Simulation summary

Formula  Space group  System  Method  Computed energy gap [eV]
PtK$_2$RbO$_4$  I$\bar{4}$m2  (100) surface plane, 12.7 Å film  DFT-HSE06  0.00
InMg$_3$O  Pm$\bar{3}$m  -  DFT-PBEsol  0.00
GaPdSrBa  R3m  -  DFT-HSE06  0.00
AgScSe$_2$  P$\bar{3}$m1  -  PBE0  2.19